| Crystal | Symmetry | Case | Method | Result |
|---|---|---|---|---|
| lutetium copper oxide Lu3CuO6 | P-1 | -3% [010] uniaxial strain | PBEsol+DMFT | largest lasting moment of a d shell in the paramagnet 0.019 μB; largest instantaneous moment of a d shell 0.813 μB |
| VZrInAl intermetallic | P4mm | - | PBEsol+DMFT | largest lasting moment of a d shell in the paramagnet 0.725 μB; largest instantaneous moment of a d shell 2.088 μB; mass enhancement of the quasiparticles 1.395 |
| hafnium titanium chromium nitride HfTi2Cr2N5 | R3m | - | PBEsol+DMFT | largest lasting moment of a d shell in the paramagnet 2.261 μB; largest instantaneous moment of a d shell 2.665 μB |
| Cu2 Fe2 O5 S2 Sr3 | I4/mmm | (001) in-plane biaxial strain of +2%, no out-of-plane cell relaxation | PBEsol+DMFT | largest lasting moment of a d shell in the paramagnet 4.665 μB; largest instantaneous moment of a d shell 4.696 μB |
| iron vanadium sulfide FeV2S6 | C2/m | +2% [010] uniaxial strain | PBEsol+DMFT | largest lasting moment of a d shell in the paramagnet 0.203 μB; largest instantaneous moment of a d shell 1.761 μB; mass enhancement of the quasiparticles 1.197 |
| manganese gallium vanadium selenide Mn3GaVSe8 | R3m | (0001) biaxial strain, ε = +1% | PBEsol+DMFT | largest lasting moment of a d shell in the paramagnet 2.531 μB; largest instantaneous moment of a d shell 2.931 μB |
| L10 CoPt | - | - | PBEsol+DMFT | largest lasting moment of a d shell in the paramagnet 1.226 μB; largest instantaneous moment of a d shell 1.781 μB; mass enhancement of the quasiparticles 2.750 |
| NiZn7 intermetallic | Fm-3m | - | PBEsol+DMFT | largest lasting moment of a d shell in the paramagnet 0.022 μB; largest instantaneous moment of a d shell 0.882 μB; mass enhancement of the quasiparticles 1.063 |